Simulation summary

Hg11Ga4P4Cl16 [C2/m] by r2SCAN+rVV10 shifted to the HSE06 gap -> absorption threshold for vertical transitions at α = 1 μm⁻¹ 3.01 eV, calculated absorption onset energy minus bandgap 0.30 eV, absorption threshold for vertical transitions at α = 10 μm⁻¹ 3.17 eV, direct absorption coefficient at 589 nm 0.00 per μm, photovoltaic efficiency limit of a 0.5 μm film from direct optical transitions 3.9 %
Tb(IO3)3 [P21/c] by r2SCAN shifted to the HSE06 gap (remark: 4f levels left out) -> absorption threshold for vertical transitions at α = 1 μm⁻¹ 5.09 eV, calculated absorption onset energy minus bandgap 0.08 eV, absorption threshold for vertical transitions at α = 10 μm⁻¹ 5.22 eV, direct absorption coefficient at 589 nm 0.00 per μm, photovoltaic efficiency limit of a 0.5 μm film from direct optical transitions 0.0 %
RbCaICl2 [P4/mmm] by r2SCAN+rVV10 shifted to the HSE06 gap -> absorption threshold for vertical transitions at α = 1 μm⁻¹ 5.77 eV, calculated absorption onset energy minus bandgap 0.18 eV, absorption threshold for vertical transitions at α = 10 μm⁻¹ 6.13 eV, direct absorption coefficient at 589 nm 0.00 per μm, photovoltaic efficiency limit of a 0.5 μm film from direct optical transitions 0.0 %
C12H8Ag3N3O7 [P-1] by r2SCAN+rVV10 shifted to the HSE06 gap -> absorption threshold for vertical transitions at α = 1 μm⁻¹ 3.26 eV, calculated absorption onset energy minus bandgap 0.09 eV, absorption threshold for vertical transitions at α = 10 μm⁻¹ 4.70 eV, direct absorption coefficient at 589 nm 0.00 per μm, photovoltaic efficiency limit of a 0.5 μm film from direct optical transitions 2.2 %